First-principles data

1. ScSb₃Se₆ (R3̄m, rhombohedral): hybrid DFT (HSE06) (remark: doubtful: it includes the strain energy of another functional's geometry) ΔE relative to the R3m ordered structure (17% unlike pairs) 2.225 meV per atom